formula; symmetry; functional; remark; intrinsic σ/τ at room temperature [×10¹⁸ per Ω m s]; intrinsic σ/τ at 600 K [×10¹⁸ per Ω m s]; intrinsic σ/τ at 900 K [×10¹⁸ per Ω m s]
YScN₂; R-3m; r2SCAN with spin–orbit coupling; The undoped crystal's own electrons and holes change the coefficient by 10 μV/K or more up to 10¹⁹ per cm³ at 600 K and up to 10¹⁹ at 900 K, and the second set's often at heavier doping and lower temperature too. Those values, of which some even have their sign reversed, hang on the gap, and on giving electrons and holes the same relaxation time. r2SCAN usually makes a gap too narrow. HSE06 gives these bands a gap of 0.94 eV; 0.0010; 0.16; 1.1